Computed values

[DFT-PBE] molybdenum mononitride (MoN) [P6_3/mmc, #194], (11-20)-oriented surface, thickness t = 5.7 Å (remark: doubtful: it includes the strain energy of another functional's geometry): γ_surf = 2.3 J m⁻²
[PW91] ordered W0.5Mo0.5O2 [Cmmm, #65], (100)-oriented surface, thickness t = 10.5 Å (remark: doubtful: it includes the strain energy of another functional's geometry): γ_surf = 1.8 J m⁻²
[MACE-MPA-0 (machine-learned potential)] PdNi [C2/m, #12], (001)-oriented surface, thickness t = 4.3 Å: γ_surf = 1.6 J m⁻²
[PBE+D3(BJ)] InGa4As5 [Imm2], (100) surface, 8.3 Å film (remark: doubtful: it includes the strain energy of another functional's geometry): γ_surf = 0.7 J m⁻²
[DFT-PBE] GaAlP2 [R3m], (11-20) surface, 7.7 Å film (remark: doubtful: it includes the strain energy of another functional's geometry): γ_surf = 0.8 J m⁻²
[DFT-r2SCAN] NiCuAl [I4mm, #107], (110)-oriented surface, thickness t = 8.2 Å (remark: doubtful: it includes the strain energy of another functional's geometry): γ_surf = 1.6 J m⁻²
[PET-OMat-S (machine-learned potential)] TaVN [P4/nmm], (100) surface, 6.1 Å film: γ_surf = 2.7 J m⁻²
[PET-OMat-S (machine-learned potential)] tantalum pentoxide (Ta2O5) [Pmmn, #59], (010)-oriented surface, thickness t = 13.1 Å: γ_surf = 0.6 J m⁻²
[SevenNet-0 (machine-learned potential)] Ti2NbCN2 [Immm], (001) surface, 13.7 Å film: γ_surf = 2.4 J m⁻²
[rSCAN] Pb3HgSeTe3 [Amm2], (010) surface, 18.2 Å film (remark: doubtful: it includes the strain energy of another functional's geometry): γ_surf = 0.3 J m⁻²
[DFT-PBEsol] Mn3Pt [P6_3/mmc, #194], (0001)-oriented surface, thickness t = 6.0 Å (remark: doubtful): γ_surf = 3.1 J m⁻²
[DFT-r2SCAN] iron (Fe) [Fm-3m, #225], (001)-oriented surface, thickness t = 13.6 Å (remark: doubtful): γ_surf = 3.7 J m⁻²; vs observed: Fe (δ, Im-3m): mean surface energy = 1.91 J/m² (at melting point, in argon, zero creep)
[DFT-PBE] TiTaAl4 [Amm2, #38], (010)-oriented surface, thickness t = 7.8 Å (remark: doubtful: it includes the strain energy of another functional's geometry): γ_surf = 1.8 J m⁻²
[MACE-MPA-0 (machine-learned potential)] Pt3Cu [Pmmm, #47], (110)-oriented surface, thickness t = 6.8 Å: γ_surf = 1.5 J m⁻²
[MEAM (force field)] fcc Ir [Fm-3m], (001) surface, 9.6 Å film: γ_surf = 2.9 J m⁻²
[DFT-PBEsol] PtCu6 [C2/m], (100) surface, 4.3 Å film (remark: doubtful: it includes the strain energy of another functional's geometry): γ_surf = 1.7 J m⁻²
[revTPSS] InAlPSb [R3m], (11-20) surface, 6.4 Å film (remark: doubtful: it includes the strain energy of another functional's geometry): γ_surf = 0.6 J m⁻²
[SevenNet-0 (machine-learned potential)] calcium nitride fluoride (Ca2NF) [R-3m, #166], (11-20)-oriented surface, thickness t = 5.3 Å: γ_surf = 1.1 J m⁻²
[DFT-PBE] InGaAlN3 [P3m1, #156], (11-20)-oriented surface, thickness t = 8.2 Å: γ_surf = 1.4 J m⁻²
[DFT-PBE] PtSeTe [P3m1, #156], (11-20)-oriented surface, thickness t = 3.9 Å (remark: doubtful: it includes the strain energy of another functional's geometry): γ_surf = 0.6 J m⁻²
[DFT-PBE] hexagonal nickel nitride, (11-20)-oriented surface, thickness t = 9.2 Å: γ_surf = 1.8 J m⁻²
[DFT-PBE] chalcopyrite CuGaSe2 [I-42d], (110) surface, 12.0 Å film: γ_surf = 0.3 J m⁻²
[DFT-PBE] TaWMo [Fmm2, #42], (010)-oriented surface, thickness t = 11.5 Å: γ_surf = 2.8 J m⁻²
[DFT-PBEsol] In2GaAs3 [I-4m2], (100) surface, 8.4 Å film: γ_surf = 0.6 J m⁻²
[DFT-r2SCAN] In2AlNP2 [P3m1, #156], (11-20)-oriented surface, thickness t = 7.7 Å: γ_surf = 0.7 J m⁻²
[PET-MAD-S 1.6 (machine-learned potential)] PtNiSi2 [P4mm], (110) surface, 6.9 Å film: γ_surf = 0.8 J m⁻²
[PET-OMat-S (machine-learned potential)] Rb2PtC2 [P-3m1], (11-20) surface, 5.5 Å film: γ_surf = 0.2 J m⁻²
[MACE-MPA-0 (machine-learned potential)] CdZnNCl [R3m, #160], (11-20)-oriented surface, thickness t = 3.5 Å: γ_surf = 0.4 J m⁻²
[DFT-r2SCAN] Al3PAsSb [Cm, #8], (010)-oriented surface, thickness t = 8.2 Å (remark: doubtful: it includes the strain energy of another functional's geometry): γ_surf = 0.8 J m⁻²
[revPBE] indium bismuthide (InBi) [P4/nmm, #129], (001)-oriented surface, thickness t = 19.6 Å (remark: doubtful: it includes the strain energy of another functional's geometry): γ_surf = 0.1 J m⁻²
[DFT (LDA)] Pd3PtTe4 [P-3m1, #164], (10-10)-oriented surface, thickness t = 10.8 Å (remark: doubtful: it includes the strain energy of another functional's geometry): γ_surf = 0.7 J m⁻²
[DFT-PBE] rock-salt InN [Fm-3m], (110) surface, 8.2 Å film: γ_surf = 1.5 J m⁻²